Calculations on SrCaAgGa (Amm2) with r²SCAN yield an ε″ (interband, 3 eV) of 5.3 and an ε″ (interband, 5 eV) of 3.8.